According to r²SCAN+rVV10, C4H8F4MoN2O4Zn (space group P3121) has a mean Bader basin volume (N) of 13.4 Å³, a mean Bader basin volume (H) of 3.3 Å³, a mean Bader basin volume (Zn) of 8.9 Å³, a mean Bader basin volume (Mo) of 8.7 Å³, a mean Bader basin volume (C) of 10.1 Å³ and a mean Bader basin volume (O) of 17.2 Å³.

According to r²SCAN, TiNbNiAu (space group P4mm) has a unscreened plasma energy of free electrons of 4.34 eV, a least unscreened plasma energy over polarisations of 3.48 eV, a lowest plasmon of 13.02 eV, a sunlight absorbed by an opaque piece of 42 %, a daylight through a 10 nm film of 15 % and a width of hyperbolic range of 0.00 eV.

At the r²SCAN+rVV10 level, Cs4Y3NpSe8 (space group R-3m) shows an electron density of states mass of 0.55 m_e, an effective density of conduction states at 300 K of 1e+19 per cm³, a distance to the next conduction band of its spin of 0.01 eV, a distance to the conduction bottom of the other spin of 0.10 eV, a hole mass of 2.3 m_e and a hole density of states mass of 1.5 m_e.

According to r²SCAN+rVV10, Gd2SnI2 (space group P-3m1) has a gap slope with pressure of -103 meV/GPa, a computed gap slope with log volume of 2.32 eV, a computed least direct gap slope with log volume of 1.93 eV, a log moment slope with log volume of 0.00 and a hydrostatic bulk modulus of 22.5 GPa.

At the r²SCAN+rVV10 level, Sr2InGaTe5 (space group Cmc21) shows a volume of 32.7 Å³/atom.

At the r²SCAN level, NiRu2IrAl4 (space group R-3m) shows a states at the Fermi level per eV per atom of its element (Ni 3d) of 0.16, a states at the Fermi level per eV per atom of its element (Ru 4d) of 0.29, a states at the Fermi level per eV per atom of its element (Ir 5d) of 0.14 and a states at the Fermi level per eV per atom of its element (Al 3p) of 0.076.

At the r²SCAN level, ScZn2In (space group P4/mmm) shows a volume of 18.3 Å³/atom.

At the r²SCAN level, DyB2C2 (space group P4/mbm) shows a mean Bader charge (Dy) of 1.79 e, a mean Bader charge (B) of 1.73 e and a mean Bader charge (C) of -2.62 e.

According to r²SCAN, Sr2Ca2Au3 (space group R-3m) has a reflectance (450 nm) of 27 %, a reflectance (550 nm) of 64 %, a reflectance (633 nm) of 75 % and a reflectance (650 nm) of 77 %.

At the r²SCAN level, Ta5Tc4Os (space group P4/mmm) shows a mean interband ε2 from 800 to 2500 nm of 18.

At the r²SCAN level, SrAu3Ga2 (space group C2/m) shows a volume of 20.7 Å³/atom.

According to r²SCAN+rVV10, Ba6Rh2IBr3 (space group C2/m) has an electrons per atom (filled shells, Ba 5p) of 5.9, a band centre from the Fermi level (filled shells, Ba 5p) of -14.49 eV, an electrons per atom (filled shells, Rh 4d) of 9.1, a band centre from the Fermi level (filled shells, Rh 4d) of -2.06 eV, an electrons per atom (filled shells, I 5p) of 5.7 and a band centre from the Fermi level (filled shells, I 5p) of -5.47 eV.